Simulation summary

At the RPBE on r²SCAN geometries level, Bi solute in HfB2 (P6/mmm, hexagonal) (Δμ_i ≤ 0 and vacancy E_f ≥ 0 as the only bounds on the rich limits, no limits from other compounds) (remark: the same calculation in r2SCAN missed its lab check; may not be converged with the cell's size; this route is in doubt) shows an equilibrium activation energy of diffusion by Hf vacancies, from its most stable site (Hf-rich) of 9.56 eV and an equilibrium activation energy of diffusion by Hf vacancies, from its most stable site (B-rich) of 6.63 eV.
At the optB86b-vdW on r²SCAN geometries level, Co solute in HfC (Fm-3m, cubic) (Δμ_i ≤ 0 and vacancy E_f ≥ 0 as the only bounds on the rich limits, no limits from other compounds) (remark: the same calculation in r2SCAN missed its lab check; this route is in doubt) shows an equilibrium activation energy of diffusion by Hf vacancies, from its most stable site (Hf-rich) of 12.29 eV, an equilibrium activation energy of diffusion by C vacancies, from its most stable site (Hf-rich) of 2.17 eV, an equilibrium activation energy of diffusion by Hf vacancies, from its most stable site (C-rich) of 9.47 eV and an equilibrium activation energy of diffusion by C vacancies, from its most stable site (C-rich) of 5.02 eV.